Relaxed structures from a DFT study of these cases:
- Ti on Si's site with added H near the interface of HfO2/SiO2 on Si0.75Ge0.25(001) strained to Si
- Ti on Si's site near the interface of HfO2/SiO2 on Si0.75Ge0.25(001) strained to Si

They can include metastable forms and reference structures, such as a clean host or a free molecule. Learned potentials proposed many of the starting structures, and made any amorphous part.

A periodic cell (Ge22H5Hf33O130Si99Ti, charge -3), relaxed in r2SCAN:
290
Lattice="10.8885 0 0 0 10.8885 0 1.0626 -0.3853 38.1647" pbc="T T T"
O 2.819 2.799 0.068
O 8.29 8.169 0.11
Si 4.026 3.896 0.223
Si 9.456 9.305 0.196
Si 1.575 1.781 0.337
Si 1.978 7.098 0.299
Si 4.047 9.429 0.297
Si 7.183 7.018 0.405
Si 7.472 1.841 0.497
Si 9.112 3.603 0.502
Si 0.221 8.174 1.502
Ge 2.804 0.095 1.559
Si 8.49 0.089 1.624
Si 5.649 2.817 1.615
Si 3.053 5.543 1.634
Ge 5.569 8.216 1.636
Ge 8.276 5.429 1.742
Ge 10.934 2.787 1.769
Si 4.267 1.421 2.953
Ge 1.542 4.247 2.996
Si 9.784 6.83 2.971
Si 1.491 9.556 2.982
Ge 7.001 9.659 2.97
Si 6.884 4.136 3.146
Si 4.313 6.84 3.113
Si 9.733 1.325 3.172
Si 5.594 0.085 4.374
Si 8.312 2.744 4.413
Ge 2.896 2.772 4.377
Si 0.184 5.54 4.431
Si 2.887 8.226 4.364
Ge 8.38 8.209 4.352
Si 0.22 -0.009 4.47
Si 5.627 5.529 4.531
Si 1.527 1.403 5.818
Si 6.956 1.406 5.763
Si 4.237 4.144 5.792
Si 9.709 4.122 5.762
Si 1.545 6.884 5.759
Si 7.015 6.909 5.839
Si 4.261 9.581 5.755
Si 9.717 9.557 5.797
Si 2.918 0.058 7.131
Si 8.411 5.533 7.128
Ge 8.332 0.043 7.163
Ge 5.593 2.757 7.153
Si 11.022 2.755 7.192
Ge 2.88 5.514 7.171
Ge 11.052 8.176 7.185
Si 5.64 8.281 7.198
Si 4.23 1.374 8.535
Si 1.494 4.13 8.543
Ge 7.02 4.196 8.487
Si 4.293 6.878 8.535
Si 9.642 1.418 8.611
Si 9.706 6.821 8.61
Ge 1.552 9.595 8.56
Si 6.971 9.644 8.64
Si 2.918 2.804 9.847
Si 11.024 0.038 9.933
Si 5.618 5.502 9.878
Si 8.329 8.201 9.944
Si 5.64 0.199 10.006
Ge 8.173 2.731 10.028
Si 11.074 5.455 9.977
Ge 2.957 8.2 9.987
Si 1.579 1.399 11.156
Si 4.55 3.881 11.19
Si 9.674 4.081 11.285
Si 6.969 6.818 11.286
Si 9.738 9.491 11.343
Si 4.392 9.598 11.302
Si 1.647 6.722 11.355
Si 6.36 1.933 11.533
Ge 2.997 0.12 12.56
Ge 11.057 2.642 12.562
Si 3.171 5.352 12.624
Ge 8.328 5.455 12.689
Si 11.143 8.107 12.718
Si 8.386 -0.069 12.75
Ge 5.707 8.206 12.766
H 6.07 3.154 13.886
Ge 1.664 4.015 13.851
Si 1.668 9.57 13.887
Ti 6.966 1.471 13.974
Si 9.83 1.217 14.085
Si 4.434 1.323 14.071
Si 9.751 6.774 14.107
Si 4.269 6.846 14.16
Si 7.136 4.221 14.375
Ge 7.099 9.52 14.395
Si 2.732 2.432 15.221
Si 11.023 5.148 15.209
Si 0.605 0.135 15.339
Si 8.804 2.949 15.324
Si 3.272 8.688 15.328
Si 5.044 10.368 15.431
Si 5.861 5.81 15.517
Si 8.292 7.821 15.658
O 1.64 1.329 15.756
O 10.041 3.938 15.812
O 7.02 6.861 15.998
H 0.888 5.799 16.304
O 8.185 2.13 16.628
O 3.111 3.258 16.579
O 2.52 8.598 16.827
O 11.251 10.218 16.76
O 5.112 5.42 16.917
H 5.299 10.68 16.871
O 8.991 8.054 17.133
Si 1.342 9.316 17.71
O 6.476 3.499 18.009
Si 7.86 2.663 18.129
Si 2.625 3.305 18.119
O 10.093 5.847 18.127
O 1.097 3.893 18.242
Si 5.325 4.604 18.284
Si 9.859 7.436 18.359
O 11.292 8.187 18.406
O 9.23 3.416 18.615
O 2.726 1.828 18.739
O 3.845 4.157 18.808
Si 10.526 4.419 18.786
O 2.034 10.196 18.883
O 7.441 1.448 19.088
O 5.983 5.495 19.467
Si 2.14 0.7 19.728
O 9.05 7.637 19.779
O 0.632 1.216 20.081
O 6.713 9.988 20.089
Si 7.581 0.463 20.354
O 10.724 4.669 20.361
O 9.187 0.196 20.468
Si 6.413 5.119 20.986
O 2.991 0.551 21.077
Si 10.4 0.969 21.189
O 7.856 4.473 21.267
Si 9.245 7.916 21.368
Hf 6.034 8.736 21.443
O 5.307 4.095 21.615
O 6.405 6.6 21.672
O 10.429 8.873 21.681
O 7.185 1.102 21.77
O 3.299 5.696 21.866
O 10.024 2.355 22.019
Hf 9.761 4.4 22.002
O 4.17 8.177 22.027
O 9.364 6.522 22.248
O 7.903 8.507 22.179
O 2.853 3.108 22.323
O 1.574 7.629 22.308
Si 3.918 4.296 22.39
O 10.944 0.193 22.504
Si 3.041 7.133 22.534
O 5.487 10.18 22.705
Hf 3.178 1.061 23.034
O 11.31 4.742 23.316
Hf 0.713 9.186 23.26
O 2.587 9.905 23.428
Hf 7.608 6.593 23.486
O 5.053 1.927 23.603
Hf 6.649 0.786 23.66
O 1.493 1.762 23.851
O 6.476 4.984 23.995
Hf 10.403 1.486 24.112
O 8.402 1.981 24.139
O 3.9 4.505 24.058
O 8.864 4.833 24.12
O 3.366 7.161 24.207
O 5.898 7.582 24.18
Hf 4.445 9.165 24.245
Hf 1.881 3.704 24.382
O 11.468 7.788 24.797
Hf 10.461 5.977 24.882
O 8.736 7.435 24.935
O 10.618 10.555 24.905
O 3.701 0.349 25.124
Hf 5.048 5.917 25.15
O 6.175 10.117 25.053
Hf 7.483 3.57 25.168
O 10.962 3.03 25.442
O 1.39 5.457 25.64
O 6.567 1.651 25.677
Hf 4.47 2.262 25.669
O 5.595 4.035 26.143
O 2.648 2.994 26.182
Hf 2.151 7.309 26.163
O 3.696 8.779 26.157
O 6.681 6.305 26.489
O 3.765 6.033 26.683
O 8.548 9.781 26.672
O 9.791 5.997 26.763
Hf 6.734 -0.21 26.895
Hf 8.28 7.609 26.913
Hf 10.48 10.385 26.944
O 1.407 0.755 27.015
O 1.258 9.107 27.011
Hf 3.024 10.517 26.994
O 7.984 3.762 27.059
O 9.88 1.422 27.215
Hf 0.9 2.7 27.332
O 4.68 0.885 27.462
O 6.461 8.829 27.716
Hf 6.479 4.925 28.033
O 9.963 7.978 28.142
O 1.922 6.903 28.229
O 7.224 1.139 28.358
O 10.342 3.909 28.377
Hf 8.831 2.492 28.515
O 2.155 3.84 28.528
O 4.842 3.737 28.665
Hf 3.368 5.472 28.656
O 8.013 6.181 28.694
Hf 9.938 5.864 28.869
O 5.209 6.415 29.015
O 2.756 9.724 28.979
O 10.597 10.331 29.048
Hf 0.833 8.521 29.108
Hf 5.525 1.892 29.287
O 0.897 1.869 29.522
O 7.253 3.48 29.542
Hf 5.735 8.351 29.526
O 5.358 10.497 29.815
O 3.677 1.513 30.034
O 11.028 6.963 30.261
O 9.24 1.885 30.427
Hf 2.326 2.988 30.36
O 7.355 8.236 30.514
O 2.893 5.148 30.562
Hf 3.546 10.364 30.646
Hf 10.867 0.499 30.73
O 9.495 4.667 30.907
O 4.36 8.48 31.041
O 0.945 9.372 31.035
O 5.81 2.507 31.374
Hf 7.881 3.244 31.515
O 1.919 0.868 31.766
O 1.022 3.704 31.814
Si 10.537 4.512 32.117
Si 7.683 8.424 32.08
O 3.468 3.389 32.234
O 7.042 4.933 32.223
O 9.145 7.87 32.349
Hf 11.14 7.883 32.268
O 9.849 0.095 32.432
O 2.356 7.225 32.423
O 7.426 9.966 32.476
Hf 2.476 5.195 32.608
Si 4.807 2.611 32.656
O 7.777 1.722 32.782
O 11.197 5.829 32.773
O 6.478 7.6 32.897
O 3.191 9.85 32.866
Si 8.377 0.262 33.073
Si 2.728 0.488 33.144
O 4.238 1.134 33.056
O 4.7 5.957 33.096
Hf 4.025 7.965 33.095
O 9.739 3.595 33.23
Si 6.348 5.949 33.232
O 5.413 3.335 33.993
O 11.168 8.733 34.073
O 1.901 0.795 34.464
O 2.416 5.206 34.579
O 7.163 5.852 34.648
O 8.236 0.084 34.701
Si 9.953 3.449 34.883
O 3.394 7.624 34.967
O 11.48 2.897 35.223
O 8.759 2.522 35.423
O 9.61 4.928 35.428
O 9.233 7.483 35.386
O 3.458 2.562 35.479
Si 5.085 2.816 35.521
Si 10.733 8.153 35.505
Si 1.93 1.973 35.587
Si 8.46 6.076 35.612
Si 2.418 6.463 35.592
Si 7.773 1.255 35.713
O 6.161 1.58 35.654
O 11.795 6.99 35.867
O 5.421 3.808 36.774
O 10.791 9.226 36.756
O 1.839 1.279 37.047
O 2.822 5.898 37.066
O 7.84 6.01 37.111
O 8.082 0.792 37.218
H 10.67 3.657 37.348
H 5.759 9.621 37.254
O 3.996 7.949 37.97

A periodic cell (Ge22H5Hf33O130Si99Ti, charge -3), relaxed in r2SCAN:
290
Lattice="10.8885 0 0 0 10.8885 0 1.0626 -0.3853 38.1647" pbc="T T T"
O 2.843 2.769 0.06
O 8.315 8.131 0.108
Si 4.046 3.87 0.22
Si 9.475 9.273 0.199
Si 1.598 1.751 0.332
Si 2.002 7.065 0.296
Si 4.08 9.389 0.287
Si 7.205 6.984 0.407
Si 7.505 1.8 0.487
Si 9.145 3.564 0.491
Ge 2.832 0.057 1.539
Si 0.246 8.142 1.49
Si 8.52 0.051 1.63
Si 5.675 2.775 1.585
Si 3.071 5.51 1.633
Ge 5.595 8.183 1.639
Ge 8.302 5.386 1.73
Ge 0.072 2.753 1.769
Si 4.306 1.382 2.926
Ge 1.566 4.211 3
Si 9.817 6.787 2.952
Si 1.523 9.516 2.964
Ge 7.032 9.616 2.974
Si 6.909 4.076 3.119
Si 4.34 6.8 3.109
Si 9.773 1.283 3.173
Ge 8.417 8.152 4.342
Si 5.621 0.053 4.359
Ge 2.946 2.731 4.352
Si 8.344 2.703 4.404
Si 0.206 5.51 4.427
Si 2.914 8.195 4.357
Si 5.649 5.454 4.493
Si 0.267 10.832 4.458
Si 4.289 9.557 5.738
Si 1.596 1.358 5.787
Si 6.989 1.363 5.755
Si 4.265 4.101 5.788
Si 9.73 4.088 5.752
Si 7.045 6.805 5.791
Si 1.572 6.852 5.755
Si 9.758 9.509 5.774
Ge 8.373 -0.012 7.136
Si 0.204 2.724 7.113
Ge 5.62 2.71 7.141
Si 5.663 8.183 7.091
Si 2.973 0.037 7.153
Ge 2.909 5.479 7.166
Si 8.418 5.467 7.152
Ge 11.081 8.142 7.179
Si 9.773 1.364 8.512
Si 1.511 4.089 8.519
Ge 7.014 4.117 8.528
Si 4.332 6.861 8.508
Si 7.011 9.475 8.51
Si 4.309 1.345 8.576
Si 9.733 6.781 8.601
Ge 1.583 9.565 8.553
Si 2.933 2.787 9.845
Si 5.732 -0.028 9.868
Si 11.066 0.007 9.931
Ge 8.377 2.675 9.921
Si 5.647 5.516 9.882
Si 8.369 8.167 9.94
Si 11.091 5.428 9.964
Ge 2.98 8.176 9.976
Si 1.599 1.395 11.162
Si 4.271 4.181 11.202
Si 7.014 1.292 11.333
Si 9.689 4.092 11.304
Si 1.56 6.802 11.347
Si 6.997 6.812 11.299
Si 4.409 9.574 11.292
Si 9.711 9.529 11.36
Ge 3.052 0.148 12.567
Ge 11.067 2.644 12.558
H 7.387 2.661 12.695
Ge 8.32 5.45 12.743
Si 3.007 5.516 12.678
Si 11.109 8.185 12.713
Si 8.334 -0.03 12.78
Ti 5.673 2.751 12.759
Ge 5.691 8.175 12.758
Ge 1.618 4.04 13.877
Si 1.682 9.617 13.894
Si 9.75 1.313 14.071
Si 9.752 6.825 14.109
Si 4.263 6.858 14.193
Si 4.342 1.275 14.312
Si 7.01 4.12 14.332
Ge 7.051 9.522 14.349
Si 10.996 5.202 15.244
Si 0.529 0.174 15.325
Si 2.619 2.458 15.294
Si 8.785 3.008 15.379
Si 3.251 8.689 15.366
Si 5.902 5.807 15.538
Si 5.055 10.288 15.501
Si 8.275 7.867 15.654
O 1.45 1.434 15.824
O 9.969 4.059 15.884
O 7.002 6.923 16.029
H 0.893 5.848 16.323
O 3.034 3.315 16.616
O 8.264 2.191 16.711
O 11.204 10.209 16.726
O 2.462 8.584 16.846
O 5.111 5.463 16.938
H 5.332 10.611 16.933
O 8.972 8.105 17.135
Si 1.297 9.343 17.706
O 6.495 3.557 18.034
Si 7.877 2.717 18.184
Si 2.605 3.364 18.168
O 10.068 5.903 18.158
O 1.085 3.96 18.311
Si 5.328 4.649 18.301
Si 9.818 7.491 18.377
O 11.245 8.249 18.451
O 9.225 3.478 18.723
O 2.717 1.884 18.78
O 3.85 4.198 18.831
Si 10.514 4.492 18.843
O 2.007 10.252 18.847
O 7.428 1.502 19.133
O 5.973 5.543 19.491
Si 2.116 0.731 19.728
O 9.001 7.685 19.797
O 0.608 1.245 20.083
O 6.692 10.026 20.107
Si 7.563 0.497 20.379
O 10.726 4.77 20.412
O 9.168 0.22 20.496
Si 6.397 5.152 21.004
O 2.959 0.554 21.082
Si 10.387 0.996 21.2
O 7.838 4.501 21.29
Si 9.214 7.948 21.387
Hf 6.015 8.764 21.453
O 5.292 4.12 21.625
O 6.389 6.629 21.698
O 10.403 8.899 21.704
O 7.167 1.128 21.799
O 3.274 5.713 21.872
O 10.018 2.384 22.031
Hf 9.739 4.43 22.022
O 4.156 8.194 22.042
O 7.876 8.542 22.204
O 2.845 3.118 22.335
O 9.337 6.554 22.267
O 1.558 7.652 22.316
Si 3.901 4.316 22.395
O 10.949 0.222 22.509
Si 3.023 7.151 22.543
O 5.457 10.206 22.719
Hf 3.168 1.061 23.031
O 11.296 4.766 23.335
Hf 0.697 9.205 23.271
O 2.573 9.921 23.44
Hf 7.589 6.615 23.507
O 5.031 1.942 23.634
Hf 6.634 0.8 23.683
O 1.501 1.777 23.872
O 6.463 4.996 24.004
Hf 10.4 1.504 24.12
O 3.878 4.526 24.062
O 8.851 4.853 24.135
O 8.396 1.994 24.154
O 3.349 7.175 24.217
O 5.88 7.596 24.206
Hf 4.432 9.178 24.261
Hf 1.864 3.732 24.387
O 11.458 7.804 24.809
Hf 10.446 5.998 24.898
O 10.609 10.569 24.908
O 8.727 7.452 24.954
O 3.695 0.353 25.139
O 6.172 10.124 25.065
Hf 7.474 3.583 25.176
Hf 5.034 5.924 25.16
O 10.957 3.045 25.448
O 6.563 1.658 25.695
Hf 4.471 2.255 25.707
O 1.377 5.47 25.653
O 5.582 4.037 26.147
O 2.645 3.005 26.176
Hf 2.142 7.318 26.172
O 3.691 8.783 26.173
O 6.678 6.301 26.497
O 3.754 6.038 26.69
O 8.547 9.787 26.687
O 9.782 6.001 26.777
Hf 6.73 -0.214 26.91
Hf 8.271 7.614 26.932
Hf 10.477 10.396 26.948
O 1.405 0.763 27.018
O 1.249 9.113 27.021
Hf 3.016 10.518 27.01
O 7.977 3.766 27.067
O 9.88 1.432 27.216
Hf 0.897 2.707 27.336
O 4.678 0.89 27.473
O 6.465 8.82 27.722
Hf 6.475 4.926 28.043
O 1.919 6.91 28.239
O 9.952 7.975 28.162
O 7.226 1.139 28.366
O 10.341 3.913 28.382
Hf 8.83 2.495 28.522
O 2.157 3.838 28.528
O 4.839 3.734 28.671
Hf 3.361 5.476 28.662
O 8.003 6.18 28.708
Hf 9.93 5.864 28.884
O 5.203 6.411 29.019
O 2.745 9.728 28.992
O 10.593 10.335 29.05
Hf 0.823 8.521 29.118
Hf 5.53 1.895 29.297
O 0.898 1.87 29.523
O 7.252 3.479 29.55
Hf 5.737 8.343 29.535
O 5.361 10.488 29.812
O 3.681 1.509 30.038
O 11.029 6.956 30.27
O 9.242 1.887 30.431
Hf 2.33 2.984 30.361
O 7.356 8.221 30.52
O 2.893 5.141 30.566
Hf 10.869 0.498 30.735
Hf 3.554 10.36 30.652
O 9.496 4.665 30.911
O 4.362 8.473 31.045
O 0.931 9.368 31.042
O 5.813 2.501 31.377
Hf 7.884 3.239 31.523
O 1.921 0.86 31.766
O 1.024 3.697 31.814
Si 10.539 4.504 32.12
Si 7.683 8.415 32.085
O 3.471 3.38 32.237
O 7.044 4.929 32.223
Hf 11.141 7.875 32.277
O 9.849 0.091 32.431
O 2.358 7.216 32.426
O 9.146 7.863 32.358
O 7.425 9.96 32.467
Hf 2.477 5.186 32.612
Si 4.809 2.6 32.659
O 7.776 1.714 32.784
O 11.199 5.819 32.779
O 6.479 7.595 32.906
O 3.189 9.839 32.866
O 4.24 1.121 33.048
Si 8.376 0.254 33.069
Si 2.729 0.477 33.144
O 4.703 5.949 33.099
Hf 4.026 7.955 33.101
O 9.741 3.582 33.229
Si 6.351 5.942 33.237
O 5.422 3.317 33.994
O 11.174 8.722 34.08
O 1.905 0.78 34.465
O 2.421 5.189 34.579
O 7.168 5.84 34.649
O 8.237 0.064 34.694
Si 9.961 3.432 34.883
O 3.396 7.609 34.97
O 11.49 2.883 35.217
O 8.77 2.501 35.421
O 9.616 4.91 35.427
O 9.24 7.465 35.386
O 3.468 2.544 35.474
Si 5.096 2.799 35.523
Si 10.74 8.136 35.51
Si 1.939 1.959 35.587
Si 8.467 6.059 35.613
Si 2.424 6.444 35.595
Si 7.786 1.233 35.713
O 6.174 1.564 35.662
O 11.8 6.969 35.868
O 5.431 3.796 36.77
O 10.802 9.207 36.76
O 1.851 1.263 37.045
O 2.832 5.869 37.062
O 7.848 5.987 37.111
O 8.113 0.753 37.209
H 5.797 9.571 37.241
H 10.71 3.617 37.339
O 4.031 7.905 37.963

A periodic cell (Ge22H5Hf33O130Si99Ti, charge -3), relaxed in r2SCAN:
290
Lattice="10.8885 0 0 0 10.8885 0 1.0626 -0.3853 38.1647" pbc="T T T"
O 2.84 2.793 0.069
O 8.315 8.151 0.114
Si 4.049 3.888 0.225
Si 9.478 9.29 0.202
Si 1.6 1.769 0.337
Si 2.003 7.078 0.301
Si 4.082 9.405 0.287
Si 7.206 7.001 0.409
Si 7.505 1.814 0.494
Si 9.149 3.579 0.498
Ge 2.838 0.076 1.537
Si 0.248 8.157 1.499
Si 8.52 0.067 1.643
Si 5.679 2.792 1.599
Si 3.071 5.526 1.645
Ge 5.596 8.199 1.644
Ge 8.309 5.406 1.731
Ge 0.075 2.767 1.78
Si 4.307 1.393 2.936
Ge 1.569 4.223 3.014
Si 9.816 6.802 2.963
Si 1.531 9.537 2.964
Ge 7.031 9.629 2.987
Si 6.919 4.101 3.126
Si 4.341 6.819 3.119
Si 9.777 1.299 3.187
Si 5.614 0.062 4.375
Ge 2.944 2.741 4.368
Si 8.339 2.72 4.423
Si 0.204 5.521 4.44
Si 2.914 8.218 4.369
Ge 8.413 8.164 4.359
Si 0.281 -0.041 4.471
Si 5.654 5.476 4.508
Si 1.605 1.368 5.817
Si 6.97 1.385 5.764
Si 4.267 4.119 5.796
Si 9.723 4.106 5.774
Si 7.045 6.822 5.822
Si 1.565 6.876 5.758
Si 9.764 9.526 5.778
Si 4.284 9.573 5.767
Ge 8.37 0.014 7.126
Si 11.082 2.719 7.132
Si 5.64 8.184 7.131
Si 2.987 0.061 7.201
Ge 5.624 2.743 7.167
Ge 2.909 5.504 7.159
Si 8.409 5.477 7.181
Ge 11.078 8.16 7.194
Si 9.749 1.371 8.533
Si 1.499 4.119 8.496
Si 7.025 9.49 8.5
Si 4.338 1.381 8.617
Ge 7.013 4.133 8.569
Si 4.323 6.84 8.55
Si 9.729 6.798 8.616
Ge 1.581 9.578 8.569
Si 5.774 -0.077 9.907
Si 11.035 -0.003 9.927
Si 2.871 2.855 9.851
Si 5.592 5.459 9.938
Ge 8.338 2.654 9.96
Si 11.094 5.434 9.965
Ge 2.968 8.184 9.987
Si 8.346 8.172 9.954
Si 1.52 1.431 11.138
Si 9.692 4.08 11.29
Si 1.57 6.784 11.35
Si 6.958 6.806 11.291
Si 4.437 9.529 11.319
Si 6.921 1.387 11.423
Ti 4.449 1.542 11.412
Si 4.371 4.043 11.355
Si 9.675 9.543 11.37
Ge 2.874 0.045 12.617
Ge 11.065 2.672 12.585
Ge 8.3 5.427 12.683
Si 3.017 5.482 12.663
Si 11.05 8.13 12.68
Si 8.293 -0.002 12.777
Ge 5.704 8.163 12.796
H 6.145 3.164 13.702
Ge 1.615 4.057 13.902
Si 1.586 9.51 13.92
Si 4.388 1.393 14.022
Si 9.759 1.304 14.068
Si 9.704 6.791 14.081
Si 4.228 6.861 14.191
Si 7.067 4.159 14.322
Ge 7.032 9.547 14.368
Si 2.69 2.435 15.209
Si 10.969 5.205 15.236
Si 0.538 0.164 15.326
Si 4.997 10.428 15.35
Si 8.79 2.972 15.381
Si 3.263 8.723 15.361
Si 5.851 5.795 15.508
Si 8.254 7.851 15.633
O 1.562 1.362 15.753
O 9.94 4.057 15.874
O 7.01 6.854 15.974
H 0.838 5.877 16.317
O 3.091 3.244 16.578
O 8.261 2.155 16.705
O 11.207 10.239 16.748
H 5.223 -0.078 16.778
O 2.483 8.629 16.846
O 5.108 5.435 16.922
O 8.957 8.059 17.117
Si 1.298 9.349 17.712
O 6.513 3.548 18.015
Si 2.623 3.32 18.117
Si 7.885 2.697 18.178
O 10.077 5.875 18.162
O 1.1 3.929 18.253
Si 5.332 4.623 18.287
Si 9.82 7.465 18.359
O 11.245 8.228 18.412
O 9.244 3.447 18.703
O 2.716 1.849 18.756
O 3.855 4.16 18.801
Si 10.538 4.456 18.821
O 1.986 10.229 18.887
O 7.423 1.496 19.137
O 5.967 5.521 19.48
Si 2.117 0.725 19.736
O 9.013 7.675 19.782
O 0.618 1.259 20.096
O 6.702 10.016 20.106
Si 7.572 0.488 20.379
O 10.76 4.718 20.393
O 9.179 0.218 20.483
Si 6.407 5.141 20.992
O 2.97 0.559 21.085
Si 10.389 0.995 21.202
O 7.853 4.497 21.271
Si 9.227 7.941 21.372
Hf 6.025 8.757 21.454
O 5.305 4.112 21.625
O 6.398 6.62 21.683
O 10.418 8.891 21.688
O 7.184 1.115 21.802
O 3.29 5.709 21.872
O 10.015 2.379 22.038
Hf 9.758 4.426 22.005
O 4.163 8.191 22.038
O 7.891 8.531 22.194
O 2.854 3.117 22.335
O 9.351 6.545 22.25
O 1.567 7.644 22.315
Si 3.915 4.311 22.396
O 10.943 0.214 22.511
Si 3.033 7.146 22.541
O 5.469 10.2 22.719
Hf 3.176 1.063 23.035
O 11.306 4.761 23.328
Hf 0.704 9.2 23.266
O 2.579 9.917 23.438
Hf 7.602 6.608 23.495
O 5.043 1.939 23.629
Hf 6.643 0.795 23.684
O 1.502 1.774 23.865
O 6.472 4.995 24.001
Hf 10.403 1.501 24.122
O 3.891 4.522 24.063
O 8.86 4.848 24.126
O 8.401 1.989 24.16
O 3.359 7.173 24.215
O 5.891 7.593 24.193
Hf 4.438 9.175 24.258
Hf 1.874 3.726 24.385
O 11.464 7.8 24.805
Hf 10.455 5.992 24.893
O 8.733 7.446 24.945
O 10.617 10.566 24.91
O 3.7 0.354 25.137
O 6.175 10.121 25.067
Hf 7.482 3.582 25.174
Hf 5.045 5.925 25.157
O 10.963 3.044 25.448
O 1.386 5.468 25.648
O 6.567 1.657 25.696
Hf 4.476 2.259 25.699
O 5.592 4.039 26.146
O 2.65 3.005 26.178
Hf 2.148 7.317 26.17
O 3.696 8.783 26.169
O 6.683 6.306 26.495
O 3.762 6.039 26.689
O 8.552 9.787 26.683
O 9.789 6.002 26.773
Hf 6.735 -0.211 26.91
Hf 8.279 7.614 26.925
Hf 10.483 10.394 26.949
O 1.411 0.763 27.02
O 1.257 9.113 27.019
Hf 3.023 10.52 27.007
O 7.985 3.767 27.066
O 9.885 1.432 27.217
Hf 0.903 2.707 27.336
O 4.682 0.891 27.473
O 6.47 8.823 27.723
Hf 6.482 4.928 28.041
O 1.923 6.909 28.236
O 9.962 7.979 28.155
O 7.231 1.142 28.367
O 10.347 3.915 28.382
Hf 8.836 2.497 28.521
O 2.163 3.841 28.53
O 4.846 3.737 28.67
Hf 3.368 5.477 28.661
O 8.012 6.184 28.704
Hf 9.938 5.868 28.88
O 5.21 6.415 29.019
O 2.754 9.729 28.99
Hf 0.832 8.524 29.117
O 10.6 10.336 29.052
Hf 5.534 1.897 29.297
O 0.905 1.873 29.526
O 7.259 3.483 29.549
Hf 5.743 8.347 29.535
O 5.366 10.492 29.814
O 3.686 1.513 30.04
O 11.033 6.963 30.269
O 9.248 1.89 30.432
Hf 2.336 2.988 30.364
O 7.363 8.228 30.521
O 2.899 5.146 30.566
Hf 10.875 0.502 30.736
Hf 3.558 10.363 30.652
O 9.503 4.669 30.912
O 4.368 8.478 31.047
O 0.943 9.373 31.042
O 5.819 2.507 31.379
Hf 7.89 3.245 31.522
O 1.927 0.866 31.77
O 1.031 3.703 31.816
Si 10.546 4.511 32.121
Si 7.69 8.422 32.086
O 3.478 3.387 32.239
O 7.051 4.935 32.225
Hf 11.148 7.882 32.277
O 9.856 0.096 32.434
O 2.365 7.223 32.428
O 9.153 7.871 32.359
O 7.432 9.967 32.471
Hf 2.484 5.193 32.613
Si 4.816 2.608 32.661
O 7.784 1.722 32.786
O 11.206 5.827 32.779
O 6.486 7.601 32.907
O 3.198 9.846 32.869
Si 8.383 0.261 33.072
Si 2.737 0.484 33.147
O 4.247 1.129 33.054
O 4.71 5.955 33.102
Hf 4.034 7.962 33.103
O 9.748 3.592 33.233
Si 6.358 5.948 33.238
O 5.429 3.326 33.997
O 11.181 8.729 34.081
O 1.913 0.79 34.469
O 2.426 5.2 34.581
O 8.244 0.075 34.698
O 7.176 5.847 34.65
Si 9.967 3.443 34.886
O 3.404 7.617 34.972
O 11.497 2.893 35.219
O 8.778 2.511 35.425
O 9.623 4.92 35.433
O 9.247 7.475 35.389
O 3.476 2.554 35.48
Si 5.103 2.81 35.526
Si 10.747 8.146 35.513
Si 1.946 1.97 35.59
Si 8.474 6.07 35.616
Si 2.43 6.454 35.598
Si 7.793 1.244 35.717
O 6.181 1.576 35.667
O 11.808 6.982 35.874
O 5.437 3.807 36.775
O 10.806 9.219 36.763
O 1.855 1.278 37.05
O 2.839 5.88 37.066
O 7.852 6.003 37.113
O 8.12 0.766 37.214
H 5.798 9.58 37.237
H 10.714 3.62 37.343
O 4.032 7.919 37.97
